formula  symmetry  system  theory  remark  result
AuBa3  No. 166  (11-20) surface, 11.5 Å thin film  HSE06  doubtful: it includes the strain energy of another functional's geometry  surface energy 0.37 J/m2
RuIr2Co  -  (100) film, about 8 Å thick ({110} on the underlying tetragonal axes)  HSE06  -  density of states within about 0.2 eV of the Fermi level 0.639 states/eV per atom; spin polarisation near the Fermi level -17.91 %; largest spin moment on one atom 2.343 μB